Relaxed structures from a DFT study of SiH2CH3 adsorbed on Si-terminated tetragonal MoSi2(112) precovered with 2.4 (CH3)3CN per nm²

They can include metastable forms and reference structures, such as a clean host or a free molecule. Learned potentials proposed many of the starting structures, and made any amorphous part.

A slab (C17H41Mo32N4Si81), relaxed in rev-vdW-DF2 with the first 64 atoms held:
175
Lattice="12.8556 0 0 -0.0108 12.8556 0 0 0 27.5" pbc="T T F"
Si 0.033 0.033 6
Si 6.461 0.033 6
Si 3.244 3.247 6
Si 9.672 3.247 6
Si 0.028 6.461 6
Si 6.456 6.461 6
Si 3.239 9.675 6
Si 9.667 9.675 6
Si 4.03 0.817 6.673
Si 10.458 0.817 6.673
Si 0.814 4.031 6.673
Si 7.242 4.031 6.673
Si 4.025 7.245 6.673
Si 10.453 7.245 6.673
Si 0.808 10.459 6.673
Si 7.236 10.459 6.673
Mo 1.63 1.631 7.321
Mo 8.058 1.631 7.321
Mo 4.841 4.845 7.321
Mo 11.269 4.845 7.321
Mo 1.624 8.059 7.321
Mo 8.052 8.059 7.321
Mo 4.836 11.273 7.321
Mo 11.263 11.273 7.321
Si 5.657 2.445 7.968
Si 12.085 2.445 7.968
Si 2.44 5.659 7.968
Si 8.868 5.659 7.968
Si 5.652 8.873 7.968
Si 12.079 8.873 7.968
Si 2.435 12.087 7.968
Si 8.863 12.087 7.968
Si 0.015 0.015 8.641
Si 6.443 0.015 8.641
Si 3.226 3.229 8.641
Si 9.654 3.229 8.641
Si 0.01 6.443 8.641
Si 6.438 6.443 8.641
Si 3.221 9.657 8.641
Si 9.649 9.657 8.641
Mo 4.042 0.829 9.289
Mo 10.47 0.829 9.289
Mo 0.826 4.043 9.289
Mo 7.253 4.043 9.289
Mo 4.037 7.257 9.289
Mo 10.465 7.257 9.289
Mo 0.82 10.471 9.289
Mo 7.248 10.471 9.289
Si 1.642 1.643 9.937
Si 8.069 1.643 9.937
Si 4.853 4.857 9.937
Si 11.281 4.857 9.937
Si 1.636 8.071 9.937
Si 8.064 8.071 9.937
Si 4.847 11.285 9.937
Si 11.275 11.285 9.937
Si 5.639 2.427 10.609
Si 12.066 2.427 10.609
Si 2.422 5.641 10.609
Si 8.85 5.641 10.609
Si 5.633 8.855 10.609
Si 12.061 8.855 10.609
Si 2.417 12.069 10.609
Si 8.845 12.069 10.609
Mo 0.015 0.021 11.283
Mo 6.448 0.019 11.287
Mo 3.232 3.231 11.292
Mo 9.663 3.232 11.284
Mo 0.017 6.448 11.29
Mo 6.445 6.443 11.276
Mo 3.226 9.657 11.313
Mo 9.656 9.659 11.29
Si 7.231 10.447 11.843
Si 4.026 0.823 11.884
Si 10.457 0.828 11.889
Si 0.808 4.013 11.855
Si 7.237 4.012 11.857
Si 4.02 7.257 11.868
Si 10.455 7.259 11.874
Si 0.807 10.454 11.891
Si 4.84 4.799 12.624
Si 11.27 4.808 12.629
Si 4.83 11.232 12.64
Si 11.27 11.237 12.645
Si 1.588 1.622 12.705
Si 8.013 1.622 12.693
Si 8.017 8.046 12.671
Si 1.587 8.061 12.705
Mo 8.847 5.634 13.149
Mo 5.622 2.408 13.193
Mo 12.049 2.419 13.201
Mo 2.42 5.635 13.159
Mo 5.643 8.824 13.181
Mo 12.053 8.856 13.217
Mo 2.421 12.072 13.154
Mo 8.845 12.072 13.16
Si 9.456 3.282 13.832
Si 9.493 9.727 13.833
Si 6.458 0.009 13.898
Si 3.04 3.293 13.857
Si 6.476 6.428 13.869
Si 0.053 6.463 13.901
Si 3.037 9.724 13.917
Si 0.05 12.839 13.879
Si 4.152 6.978 14.33
Si 10.563 6.992 14.334
Si 7.151 10.497 14.324
Si 4.117 0.583 14.373
Si 10.579 0.578 14.396
Si 0.713 4.076 14.362
Si 7.155 4.055 14.374
Si 0.757 10.448 14.59
N 10.5 2.335 14.943
N 4.163 8.703 14.931
N 10.484 8.713 14.937
N 4.093 2.325 14.95
H 11.636 4.508 16.215
H 4.207 11.037 16.179
H 5.45 4.364 16.299
H 3.698 4.716 16.299
H 9.865 4.731 16.279
H 11.35 10.931 16.251
C 4.182 2.595 16.445
C 10.519 2.651 16.432
H 6.404 8.074 16.371
C 4.374 8.869 16.425
C 10.481 8.935 16.436
H 9.581 10.918 16.391
H 8.314 8.839 16.542
H 5.849 10.462 16.547
H 6.247 1.903 16.557
H 12.618 2.108 16.622
H 8.342 2.757 16.581
H 12.626 8.567 16.619
H 2.03 2.883 16.674
C 4.479 4.067 16.725
C 10.705 4.147 16.681
H 2.217 9.062 16.714
C 10.503 10.432 16.745
H 0.346 12.681 16.732
H 9.009 1.12 16.837
H 2.556 1.187 16.842
H 9.109 7.262 16.797
C 4.78 10.304 16.763
Si 1.072 11.379 16.797
H 2.509 11.779 16.822
H 5.18 6.868 16.85
H 11.613 7.125 16.872
H 2.827 7.409 16.897
C 5.472 7.928 16.932
H 5.042 0.647 16.952
H 11.481 0.794 17.017
C 9.178 2.193 17.025
C 9.182 8.343 17
C 5.282 1.72 17.05
C 11.652 1.879 17.094
C 2.826 2.229 17.066
C 11.679 8.212 17.052
C 3.056 8.468 17.102
H 4.513 4.232 17.813
H 10.767 4.331 17.765
H 4.615 10.506 17.833
H 10.573 10.591 17.831
H 5.664 8.143 17.995
H 5.384 1.944 18.123
H 9.169 2.364 18.113
H 11.697 8.374 18.139
H 9.136 8.499 18.09
H 11.71 2.136 18.164
H 2.866 2.354 18.159
H 3.121 8.61 18.191
C 0.695 10.674 18.524
H 1.006 9.631 18.66
H 12.486 10.753 18.775
H 1.257 11.292 19.243

A slab (C17H41Mo32N4Si81), relaxed in rev-vdW-DF2 with the first 64 atoms held:
175
Lattice="12.8556 0 0 -0.0108 12.8556 0 0 0 27.5" pbc="T T F"
Si 0.033 0.033 6
Si 6.461 0.033 6
Si 3.244 3.247 6
Si 9.672 3.247 6
Si 0.028 6.461 6
Si 6.456 6.461 6
Si 3.239 9.675 6
Si 9.667 9.675 6
Si 4.03 0.817 6.673
Si 10.458 0.817 6.673
Si 0.814 4.031 6.673
Si 7.242 4.031 6.673
Si 4.025 7.245 6.673
Si 10.453 7.245 6.673
Si 0.808 10.459 6.673
Si 7.236 10.459 6.673
Mo 1.63 1.631 7.321
Mo 8.058 1.631 7.321
Mo 4.841 4.845 7.321
Mo 11.269 4.845 7.321
Mo 1.624 8.059 7.321
Mo 8.052 8.059 7.321
Mo 4.836 11.273 7.321
Mo 11.263 11.273 7.321
Si 5.657 2.445 7.968
Si 12.085 2.445 7.968
Si 2.44 5.659 7.968
Si 8.868 5.659 7.968
Si 5.652 8.873 7.968
Si 12.079 8.873 7.968
Si 2.435 12.087 7.968
Si 8.863 12.087 7.968
Si 0.015 0.015 8.641
Si 6.443 0.015 8.641
Si 3.226 3.229 8.641
Si 9.654 3.229 8.641
Si 0.01 6.443 8.641
Si 6.438 6.443 8.641
Si 3.221 9.657 8.641
Si 9.649 9.657 8.641
Mo 4.042 0.829 9.289
Mo 10.47 0.829 9.289
Mo 0.826 4.043 9.289
Mo 7.253 4.043 9.289
Mo 4.037 7.257 9.289
Mo 10.465 7.257 9.289
Mo 0.82 10.471 9.289
Mo 7.248 10.471 9.289
Si 1.642 1.643 9.937
Si 8.069 1.643 9.937
Si 4.853 4.857 9.937
Si 11.281 4.857 9.937
Si 1.636 8.071 9.937
Si 8.064 8.071 9.937
Si 4.847 11.285 9.937
Si 11.275 11.285 9.937
Si 5.639 2.427 10.609
Si 12.066 2.427 10.609
Si 2.422 5.641 10.609
Si 8.85 5.641 10.609
Si 5.633 8.855 10.609
Si 12.061 8.855 10.609
Si 2.417 12.069 10.609
Si 8.845 12.069 10.609
Mo 0.007 0.027 11.293
Mo 6.451 0.014 11.303
Mo 3.233 3.23 11.288
Mo 9.658 3.226 11.284
Mo 0.02 6.444 11.265
Mo 6.45 6.44 11.275
Mo 3.23 9.657 11.308
Mo 9.645 9.675 11.295
Si 0.799 4.022 11.849
Si 4.02 0.831 11.885
Si 10.44 0.837 11.867
Si 7.25 4.013 11.892
Si 4.024 7.243 11.861
Si 10.455 7.244 11.868
Si 7.254 10.434 11.856
Si 0.797 10.462 11.885
Si 4.849 4.792 12.621
Si 4.802 11.232 12.611
Si 1.583 1.632 12.711
Si 8.027 1.614 12.698
Si 11.268 4.842 12.672
Si 1.591 8.037 12.694
Si 8.036 8.041 12.697
Si 11.265 11.241 12.656
Mo 2.424 5.625 13.148
Mo 8.855 5.631 13.138
Mo 5.625 2.407 13.19
Mo 12.046 2.438 13.187
Mo 5.644 8.813 13.18
Mo 12.052 8.854 13.156
Mo 2.41 12.071 13.162
Mo 8.836 12.071 13.214
Si 6.464 0.024 13.918
Si 3.051 3.289 13.859
Si 9.426 3.303 13.851
Si 6.476 6.421 13.864
Si 0.036 6.457 13.865
Si 9.75 9.484 13.855
Si 2.994 9.714 13.885
Si 0.051 12.841 13.892
Si 10.595 0.653 14.327
Si 4.137 6.976 14.315
Si 7.037 10.546 14.294
Si 4.12 0.592 14.356
Si 0.748 4.061 14.355
Si 10.525 7.071 14.383
Si 7.139 4.081 14.465
Si 0.704 10.453 14.591
N 10.524 2.38 14.939
N 4.115 8.703 14.897
N 4.097 2.323 14.956
N 8.734 10.494 14.954
H 11.667 4.608 16.124
H 5.252 10.81 16.117
H 11.096 10.772 16.107
H 5.24 4.465 16.277
H 9.899 4.767 16.302
H 6.384 8.512 16.346
H 3.505 10.957 16.316
C 10.635 2.708 16.423
H 3.462 4.626 16.386
C 4.259 8.912 16.388
C 8.982 10.559 16.448
H 6.309 2.096 16.54
H 12.765 2.301 16.507
C 4.182 2.567 16.454
H 10.259 12.301 16.455
C 10.783 4.212 16.648
H 2.1 8.63 16.562
H 2.015 2.598 16.676
H 8.474 2.779 16.701
H 8.212 8.512 16.659
H 9.977 8.627 16.695
C 4.386 10.406 16.662
C 10.306 11.236 16.716
H 7.707 12.32 16.656
C 4.332 4.059 16.752
H 5.411 7.093 16.789
H 5.243 0.708 16.902
H 11.761 0.896 16.914
H 2.732 0.978 16.878
H 9.175 1.159 16.948
C 5.498 8.186 16.905
C 5.371 1.797 17.031
C 11.841 1.987 17.014
H 3.053 7.199 16.987
C 9.049 9.128 17.007
Si 0.652 10.784 16.981
C 2.879 2.051 17.082
C 9.342 2.234 17.104
C 3.023 8.298 17.059
C 7.874 11.348 17.146
H 6.927 10.794 17.167
H 12.158 8.676 17.267
H 12.773 12.053 17.265
H 1.989 11.049 17.59
H 10.909 4.406 17.725
H 4.515 10.6 17.738
H 4.412 4.212 17.84
H 10.57 11.156 17.78
C 12.722 9.341 17.939
H 5.641 8.405 17.975
H 5.454 2 18.11
H 11.928 2.222 18.086
H 2.979 8.579 18.122
H 9.033 9.155 18.108
H 2.899 2.198 18.173
H 9.397 2.423 18.187
H 8.168 11.537 18.191
H 0.639 8.737 18.432
H 12.034 9.706 18.716

A slab (C17H41Mo32N4Si81), relaxed in rev-vdW-DF2 with the first 64 atoms held:
175
Lattice="12.8556 0 0 -0.0108 12.8556 0 0 0 27.5" pbc="T T F"
Si 0.033 0.033 6
Si 6.461 0.033 6
Si 3.244 3.247 6
Si 9.672 3.247 6
Si 0.028 6.461 6
Si 6.456 6.461 6
Si 3.239 9.675 6
Si 9.667 9.675 6
Si 4.03 0.817 6.673
Si 10.458 0.817 6.673
Si 0.814 4.031 6.673
Si 7.242 4.031 6.673
Si 4.025 7.245 6.673
Si 10.453 7.245 6.673
Si 0.808 10.459 6.673
Si 7.236 10.459 6.673
Mo 1.63 1.631 7.321
Mo 8.058 1.631 7.321
Mo 4.841 4.845 7.321
Mo 11.269 4.845 7.321
Mo 1.624 8.059 7.321
Mo 8.052 8.059 7.321
Mo 4.836 11.273 7.321
Mo 11.263 11.273 7.321
Si 5.657 2.445 7.968
Si 12.085 2.445 7.968
Si 2.44 5.659 7.968
Si 8.868 5.659 7.968
Si 5.652 8.873 7.968
Si 12.079 8.873 7.968
Si 2.435 12.087 7.968
Si 8.863 12.087 7.968
Si 0.015 0.015 8.641
Si 6.443 0.015 8.641
Si 3.226 3.229 8.641
Si 9.654 3.229 8.641
Si 0.01 6.443 8.641
Si 6.438 6.443 8.641
Si 3.221 9.657 8.641
Si 9.649 9.657 8.641
Mo 4.042 0.829 9.289
Mo 10.47 0.829 9.289
Mo 0.826 4.043 9.289
Mo 7.253 4.043 9.289
Mo 4.037 7.257 9.289
Mo 10.465 7.257 9.289
Mo 0.82 10.471 9.289
Mo 7.248 10.471 9.289
Si 1.642 1.643 9.937
Si 8.069 1.643 9.937
Si 4.853 4.857 9.937
Si 11.281 4.857 9.937
Si 1.636 8.071 9.937
Si 8.064 8.071 9.937
Si 4.847 11.285 9.937
Si 11.275 11.285 9.937
Si 5.639 2.427 10.609
Si 12.066 2.427 10.609
Si 2.422 5.641 10.609
Si 8.85 5.641 10.609
Si 5.633 8.855 10.609
Si 12.061 8.855 10.609
Si 2.417 12.069 10.609
Si 8.845 12.069 10.609
Mo 0.007 0.03 11.291
Mo 6.449 0.015 11.303
Mo 3.235 3.228 11.284
Mo 9.659 3.225 11.283
Mo 0.019 6.446 11.262
Mo 6.449 6.44 11.272
Mo 3.23 9.655 11.312
Mo 9.646 9.676 11.291
Si 0.795 4.022 11.836
Si 4.02 7.245 11.85
Si 4.02 0.829 11.887
Si 10.44 0.836 11.876
Si 7.252 4.011 11.88
Si 10.457 7.243 11.881
Si 7.256 10.435 11.858
Si 0.797 10.462 11.886
Si 4.847 4.789 12.613
Si 4.8 11.229 12.611
Si 1.586 1.631 12.713
Si 8.032 1.615 12.702
Si 11.267 4.849 12.68
Si 1.589 8.036 12.704
Si 8.042 8.045 12.698
Si 11.262 11.244 12.663
Mo 2.42 5.617 13.145
Mo 8.852 5.63 13.139
Mo 5.628 2.404 13.194
Mo 12.042 2.439 13.192
Mo 5.646 8.81 13.184
Mo 12.052 8.858 13.155
Mo 2.41 12.07 13.165
Mo 8.834 12.079 13.212
Si 9.437 3.312 13.848
Si 6.459 0.02 13.914
Si 3.064 3.282 13.852
Si 6.477 6.428 13.856
Si 0.012 6.457 13.858
Si 9.74 9.47 13.859
Si 3.008 9.712 13.904
Si 0.046 12.846 13.888
Si 0.766 4.039 14.323
Si 4.139 6.962 14.278
Si 7.033 10.548 14.3
Si 4.118 0.584 14.366
Si 10.586 0.669 14.361
Si 7.137 4.089 14.429
Si 10.493 7.107 14.43
Si 0.695 10.46 14.582
N 4.114 8.666 14.91
N 8.74 10.516 14.938
N 4.102 2.318 14.957
N 10.527 2.411 14.956
H 10.837 11.734 16.085
H 12.051 4.449 16.224
H 10.333 4.926 16.155
H 5.279 4.446 16.266
H 3.936 10.922 16.346
C 10.653 2.78 16.433
H 3.503 4.641 16.365
H 6.258 7.911 16.377
C 4.242 8.762 16.414
H 11.062 9.991 16.38
C 8.998 10.644 16.423
H 8.402 12.722 16.398
C 4.188 2.572 16.452
H 5.629 10.406 16.453
H 12.657 1.937 16.552
H 6.311 2.082 16.551
C 11.049 4.24 16.631
H 2.068 8.898 16.593
H 2.018 2.635 16.667
H 8.54 3.269 16.712
C 4.361 4.062 16.74
H 9.075 8.471 16.669
C 10.475 10.875 16.669
H 4.993 6.745 16.819
H 2.709 7.26 16.776
C 4.611 10.187 16.805
H 5.231 0.703 16.905
H 2.715 1.008 16.889
H 8.925 1.546 16.946
C 5.314 7.793 16.925
Si 0.822 11.075 16.907
H 7.111 11.637 16.941
C 5.367 1.791 17.036
C 2.902 8.319 17.013
C 8.195 11.817 16.983
H 11.365 0.824 17.071
C 11.694 1.875 17.079
C 2.875 2.081 17.081
C 9.291 2.566 17.105
H 7.497 9.204 17.066
C 8.58 9.346 17.122
H 0.054 12.344 17.065
H 2.227 11.492 17.205
H 11.071 4.462 17.709
H 10.645 11.081 17.735
H 4.439 4.221 17.827
H 12.704 8.937 17.874
H 4.583 10.316 17.898
H 5.494 7.979 17.996
H 8.468 11.993 18.035
H 5.445 1.992 18.116
H 11.848 2.168 18.129
H 2.908 8.438 18.106
H 2.894 2.239 18.171
H 9.383 2.735 18.19
H 8.863 9.389 18.186
C 0.272 9.869 18.278
H 1.125 9.603 18.915
H 12.365 10.338 18.916

A slab (C17H41Mo32N4Si81), relaxed in rev-vdW-DF2 with the first 64 atoms held:
175
Lattice="12.8556 0 0 -0.0108 12.8556 0 0 0 27.5" pbc="T T F"
Si 0.033 0.033 6
Si 6.461 0.033 6
Si 3.244 3.247 6
Si 9.672 3.247 6
Si 0.028 6.461 6
Si 6.456 6.461 6
Si 3.239 9.675 6
Si 9.667 9.675 6
Si 4.03 0.817 6.673
Si 10.458 0.817 6.673
Si 0.814 4.031 6.673
Si 7.242 4.031 6.673
Si 4.025 7.245 6.673
Si 10.453 7.245 6.673
Si 0.808 10.459 6.673
Si 7.236 10.459 6.673
Mo 1.63 1.631 7.321
Mo 8.058 1.631 7.321
Mo 4.841 4.845 7.321
Mo 11.269 4.845 7.321
Mo 1.624 8.059 7.321
Mo 8.052 8.059 7.321
Mo 4.836 11.273 7.321
Mo 11.263 11.273 7.321
Si 5.657 2.445 7.968
Si 12.085 2.445 7.968
Si 2.44 5.659 7.968
Si 8.868 5.659 7.968
Si 5.652 8.873 7.968
Si 12.079 8.873 7.968
Si 2.435 12.087 7.968
Si 8.863 12.087 7.968
Si 0.015 0.015 8.641
Si 6.443 0.015 8.641
Si 3.226 3.229 8.641
Si 9.654 3.229 8.641
Si 0.01 6.443 8.641
Si 6.438 6.443 8.641
Si 3.221 9.657 8.641
Si 9.649 9.657 8.641
Mo 4.042 0.829 9.289
Mo 10.47 0.829 9.289
Mo 0.826 4.043 9.289
Mo 7.253 4.043 9.289
Mo 4.037 7.257 9.289
Mo 10.465 7.257 9.289
Mo 0.82 10.471 9.289
Mo 7.248 10.471 9.289
Si 1.642 1.643 9.937
Si 8.069 1.643 9.937
Si 4.853 4.857 9.937
Si 11.281 4.857 9.937
Si 1.636 8.071 9.937
Si 8.064 8.071 9.937
Si 4.847 11.285 9.937
Si 11.275 11.285 9.937
Si 5.639 2.427 10.609
Si 12.066 2.427 10.609
Si 2.422 5.641 10.609
Si 8.85 5.641 10.609
Si 5.633 8.855 10.609
Si 12.061 8.855 10.609
Si 2.417 12.069 10.609
Si 8.845 12.069 10.609
Mo 0.025 0.019 11.283
Mo 6.446 0.012 11.29
Mo 3.238 3.236 11.284
Mo 9.662 3.227 11.269
Mo 0.021 6.452 11.289
Mo 6.437 6.463 11.33
Mo 3.245 9.656 11.274
Mo 9.641 9.66 11.303
Si 10.455 7.228 11.846
Si 4.025 0.802 11.864
Si 10.458 0.805 11.859
Si 0.806 4.029 11.87
Si 7.25 4.036 11.874
Si 4.006 7.252 11.851
Si 0.804 10.469 11.885
Si 7.223 10.473 11.897
Si 1.634 1.599 12.632
Si 8.062 1.584 12.615
Si 4.815 4.815 12.656
Si 11.253 4.834 12.683
Si 1.624 8.012 12.662
Si 8.066 8.007 12.659
Si 4.797 11.285 12.739
Si 11.228 11.275 12.696
Mo 12.068 2.426 13.143
Mo 5.634 2.429 13.16
Mo 2.388 5.605 13.187
Mo 8.882 5.593 13.179
Mo 12.057 8.861 13.165
Mo 2.398 12.06 13.189
Mo 8.835 12.062 13.175
Mo 5.601 8.854 13.339
Si 12.683 0.076 13.843
Si 3.175 9.654 13.809
Si 6.249 0.089 13.868
Si 3.264 3.245 13.897
Si 9.707 3.193 13.864
Si 6.392 6.477 13.926
Si 12.712 6.51 13.854
Si 9.688 9.651 13.918
Si 7.4 3.728 14.342
Si 10.408 7.234 14.336
Si 10.415 0.795 14.383
Si 3.914 0.87 14.393
Si 0.908 3.772 14.361
Si 4.135 6.871 14.37
Si 0.888 10.233 14.405
Si 7.406 10.275 14.373
N 0.881 5.508 14.945
N 7.449 5.442 14.967
N 0.86 11.981 14.956
N 7.328 12.009 14.965
Si 4.922 8.914 15.793
H 4.068 7.452 15.945
H 1.93 7.718 16.085
H 3.698 9.729 16.124
H 1.941 1.325 16.219
H 7.142 1.616 16.193
H 7.56 7.782 16.207
H 8.862 1.14 16.328
H 0.163 1.482 16.319
H 9.695 4.781 16.386
C 0.991 5.78 16.434
H 0.193 7.811 16.448
C 0.89 12.282 16.448
C 7.437 12.332 16.446
H 3.127 5.322 16.516
C 7.678 5.612 16.455
H 9.195 7.163 16.5
H 9.463 11.562 16.598
H 3.015 11.859 16.634
H 11.57 12.291 16.604
C 1.033 0.928 16.702
C 7.844 0.93 16.692
H 11.682 5.789 16.675
C 1.126 7.281 16.693
H 5.373 0.067 16.769
H 5.53 5.896 16.801
C 8.135 7.034 16.771
H 5.606 11.169 16.771
H 8.452 3.599 16.88
H 2.075 3.937 16.893
H 6.077 4.214 16.929
H 12.427 4.186 16.93
H 12.308 10.69 16.886
C 8.764 4.652 16.955
C 2.191 5.027 17.013
H 8.218 10.351 16.98
H 1.958 10.463 16.991
C 12.557 5.268 17.095
C 8.485 11.416 17.081
C 2.064 11.555 17.096
C 12.43 11.771 17.056
C 6.053 12.123 17.079
C 6.354 5.258 17.152
C 5.633 8.776 17.579
H 6.625 9.219 17.716
H 1.11 1.11 17.786
H 7.816 1.134 17.775
H 8.036 7.237 17.848
H 1.356 7.459 17.756
H 5.676 7.732 17.912
H 8.97 4.867 18.016
H 2.278 5.243 18.089
H 12.418 11.96 18.141
H 6.448 5.369 18.243
H 12.585 5.457 18.179
H 4.918 9.312 18.222
H 8.583 11.644 18.153
H 2.1 11.791 18.171
H 6.124 12.133 18.178
